With r²SCAN, we obtain for TaNb2Pd8 (C2/m) a worst-axis ρ_0λ of 26.4 ×10⁻¹⁶ Ω m².

With r²SCAN, we obtain for AuSc₄SeS₂ (P2/m) an interband imaginary permittivity ε″ at 0.5 eV of 41, an interband imaginary permittivity ε″ at 0.75 eV of 31, an interband imaginary permittivity ε″ at 1 eV of 29, an interband imaginary permittivity ε″ at 1.25 eV of 20, an interband imaginary permittivity ε″ at 1.5 eV of 16 and an interband imaginary permittivity ε″ at 2 eV of 13.